DFT results

MgO (Fm-3m), Li on Mg's site next to Ti on Mg's site, charge +1 / r2SCAN (remark: such values missed their lab check, which had only other elements) / mean initial-state Mg 2p binding energy shift of 3 atoms at 3.8 Å from the defect centre, relative to the pristine crystal: 0.15 eV / mean initial-state Mg 2p binding energy shift of 2 atoms at 4.0 Å from the defect centre, relative to the pristine crystal: 0.51 eV / initial-state Mg 2p core-level shift ΔEB with respect to the perfect crystal for the atom at 4.3 Å from the defect centre: 0.14 eV